Within DFT-PBEsol, a neutral In antisite on the As site (site 2 of 4) in In2AlPAs2 in P3m1 (supercell size: 48 atoms) is found to have a calculated energy gap between occupied and unoccupied states of 0.000 eV. Sr replacing Mg in MgVO2 in I4_1/amd (1 out of 8) was studied in BLYP, where its net magnetic moment of the simulation cell (spin only) equals 0.000 Bohr magnetons and its maximum atom-resolved spin moment equals 2.378 Bohr magnetons.